Simulation summary

formula; symmetry; case; theory; result
Sc6CoIr5; Cmmm, No. 65; Mössbauer hyperfine parameters of 193Ir; r2SCAN; mean isomer shift against Ir metal 1.32 mm/s
SrFe2O4; P21/m; -; r²SCAN+U; "nearest neighbours (Fe–O) 1.99 Å; nearest neighbours (Sr–O) 2.51 Å"
Cs2Pb(TeO3)2; R-3m, No. 166; -; r2SCAN; "electrons per atom (filled shells, Cs 5p) 6.0; band centre from the valence band top (filled shells, Cs 5p) -7.21 eV; electrons per atom (filled shells, Pb 6s) 1.9; band centre from the valence band top (filled shells, Pb 6s) -5.64 eV; electrons per atom (filled shells, Pb 6p) 0.9; band centre from the valence band top (filled shells, Pb 6p) -3.33 eV"
PbCu2SiS4; P3_221, No. 154; -; r²SCAN with spin–orbit coupling; "valence spin splitting 8 meV; valence spin splitting coefficient α 0.12 eV Å; conduction spin splitting 590 meV"
hexagonal CsMgPO4·6H2O; -; -; r²SCAN+rVV10; "electron mass within layers 0.49 m_e; electron density of states mass 0.48 m_e; effective density of conduction states at 300 K 8.4e+18 per cm³; distance to the next conduction band 0.94 eV; hole mass 9.5 m_e; hole density of states mass 16 m_e"
SrAg2InF8; P-1, No. 2; -; r²SCAN shifted to the HSE06 gap; "onset of direct absorption at 10 per μm 0.51 eV; direct absorption at 589 nm 1.0 per μm; efficiency of an ideal solar cell 0.5 μm thick by direct absorption 7.3 %"
La3PuO6; R-3, No. 148; -; r²SCAN+U; "electrons per atom (filled shells, Pu 5f) 5.2; band centre from the valence band top (filled shells, Pu 5f) -0.90 eV; electrons per atom (filled shells, O 2p) 4.8; band centre from the valence band top (filled shells, O 2p) -4.19 eV"
Ba2NiIrGa6; R-3m, No. 166; -; r2SCAN; states at the Fermi level 0.43 per eV per atom
BaFeSi4O10; P4/ncc; -; r²SCAN+U; "field gradient Vzz (Ba) -1.73 ×10²¹ V/m²; field gradient's asymmetry (Ba) 0.00; quadrupole coupling size (Ba) 9.90 MHz; highest NQR line (Ba) 4.95 MHz; field gradient Vzz (Fe) 1.02 ×10²¹ V/m²; field gradient's asymmetry (Fe) 0.00"
bazirite (BaZrSi3O9); -; -; r2SCAN; "bulk over shear modulus 2.14; longitudinal sound speed 6.85 km/s; transverse sound speed 3.67 km/s; mean sound speed 4.10 km/s; Debye temperature 503 K; minimum lattice thermal conductivity 1.3 W/(m K)"
Ca3AgSn3Bi2; P-62m, No. 189; -; r²SCAN+rVV10; "field gradient Vzz (Sn) -12.3 ×10²¹ V/m²; field gradient's asymmetry (Sn) 0.73; field gradient Vzz (Bi) -63.6 ×10²¹ V/m²; field gradient's asymmetry (Bi) 0.00; quadrupole coupling size (Bi) 649 MHz; highest NQR line (Bi) 108 MHz"
Hf3Fe2Ir; P4/mmm, No. 123; -; r2SCAN; "unscreened plasma energy of free electrons 4.19 eV; least unscreened plasma energy over polarisations 4.06 eV; lowest plasmon 15.84 eV; sunlight absorbed by an opaque piece 47 %; daylight through a 10 nm film 24 %; width of hyperbolic range 0.00 eV"
YPd2Ga; P6_3/mmc, No. 194; -; r2SCAN; computed band gap 0.00 eV
FeAl3; Cmcm, No. 63; -; r2SCAN; volume 14.1 Å³ per atom
alpha-FeSO4; Cmcm, No. 63; -; r²SCAN+U; mean electron effective mass 13.00 electron masses
SrIn2Sn2; I4/mmm, No. 139; -; r2SCAN; "nearest neighbours (In–Sn) 3.05 Å; nearest neighbours (Sr–Sn) 3.66 Å"
Li4IBr2Cl; Pmn21; -; r²SCAN+rVV10; "energy above hull 18 meV/atom; cohesive energy 3.25 eV/atom; density 2.90 g/cm³; formation energy with spin-orbit coupling -1.717 eV/atom"
Ca5ZnPb3; P6_3/mcm, No. 193; -; r2SCAN; "nearest neighbours (Ca–Zn) 3.09 Å; nearest neighbours (Ca–Pb) 3.25 Å"
NaTlYCl5; C2/c, No. 15; -; r²SCAN+rVV10; "energy above hull 68 meV/atom; cohesive energy 3.95 eV/atom; density 3.46 g/cm³; formation energy with spin-orbit coupling -2.130 eV/atom"
Zr5ZnAl4; P4/mmm; -; r2SCAN; "mean Bader charge (Zr) 0.81 e; mean Bader charge (Zn) -0.98 e; mean Bader charge (Al) -0.77 e"
Na5SbO5; C2/c, No. 15; -; r2SCAN; distance to the next valence band 0.00 eV
MnFe5Al6; Cmmm, No. 65; -; r2SCAN; bulk modulus 133 GPa
NiBrCl; Pmn2_1, No. 31; -; r²SCAN+U+rVV10; "energy above hull 5 meV/atom; density 4.40 g/cm³"
Mg2CuZn3; P6_3/mmc, No. 194; -; r2SCAN; "quadrupole coupling size (Cu) 11.5 MHz; highest NQR line (Cu) 5.77 MHz; field gradient Vzz (Zn) 2.41 ×10²¹ V/m²; field gradient's asymmetry (Zn) 0.54; quadrupole coupling size (Zn) 7.12 MHz; highest NQR line (Zn) 2.03 MHz"